DFT results

crystal  space group  method  mean electron effective mass [m_e]
LaAuO₂  P6₃/mmc, #194  DFT-PBEsol  0.47